Calculated properties

Within DFT (r2SCAN), the B–Cl complex (B_Si–Cl_C) in 4H-SiC (4H host, defect with charge +2 and Cs point-group symmetry) is found to have a mean distance from B to 3 C neighbours (for the defect's B) of 1.645 Å and a net spin moment of 0 μB.